First-principles data

formula  space group  system  method  remark  result
TiOBr  Pmmn  sheet, 1 layer  r2SCAN+rVV10  doubtful  cleavage energy E_cl 0.24 J/m2
Ge1 Se2 Sn1  Pmc2_1  2D form, layer count 3  HSE06@PBE  doubtful  ionisation energy 5.02 eV
MoTe2  P21/m  sheet, 1 layer  PBE+D3(BJ)  -  mean nearest-neighbor separation 2.731 Å; thickness between the outermost atoms 4.140 Å; unit cell dimension a 3.371 Å; cell length b 6.353 Å
hexagonal GeSb4Te7  -  lead dopant on an antimony site (site 2 of 2), 1 out of 16  rVV10  -  substitution energy E_sub -0.31 eV